{"compound": "ZrRu₃C (zirconium ruthenium carbide)", "space_group": "Pm3̄m", "system": "tantalum on the zirconium site, sublattice concentration 1/8", "method": "r2SCAN-L", "density of states within about 0.4 eV of the Fermi level [states/eV per atom]": 0.348}
{"compound": "Ta₂NbWSi₈ (tantalum niobium tungsten silicide)", "space_group": "P2/m", "method": "DFT (LDA)", "density of states within about 0.4 eV of the Fermi level [states/eV per atom]": 0.248}
{"compound": "strontium metatantalate", "space_group": "C2/m", "system": "(0 1 0) face, 7.7 Å thick film", "method": "DFT (r2SCAN)", "ionization energy [eV]": 6.65}
{"compound": "Ta₅Nb₃Si₆ (tantalum niobium silicide)", "space_group": "Amm2", "method": "DFT (r2SCAN)", "volume [Å³ per atom]": 16.0}
{"compound": "NiAu₄Cu₃Sn₄ intermetallic", "space_group": "Pmmm", "method": "WC", "density of states within about 0.4 eV of the Fermi level [states/eV per atom]": 0.387}
{"compound": "Sc3P2Bi", "space_group": "P63/mmc", "system": "Ti substituting for Sc (3-fold site), 1 in 18", "method": "HISS", "density of states within about 0.4 eV of the Fermi level [states/eV per atom]": 0.263}
{"compound": "Zr2TiSi2", "space_group": "P4/mbm", "method": "DFT-PBEsol", "density of states within about 0.2 eV of the Fermi level [states/eV per atom]": 0.994, "shear modulus (Hill average) [GPa]": 98.83, "Young's modulus (Hill average) [GPa]": 242.2, "elastic constant C11 [GPa]": 273.1, "elastic constant C12 [GPa]": 75.90, "elastic constant C13 [GPa]": 101.9}
{"compound": "SrRh₂P₂ (strontium rhodium phosphide)", "space_group": "I4/mmm", "method": "DFT-PBEsol", "density of states within about 0.4 eV of the Fermi level [states/eV per atom]": 0.635}